DFT results

theta-alumina, Ga(Al) center (4-fold site), 1 in 12
functional: PBE
substitution energy: 2.92 eV

CdHg2Se3 (No. 156), Bi(Hg) center (site 1 of 2), 1 in 8
functional: MACE-MPA-0 (machine-learned potential)
substitution energy: 0.46 eV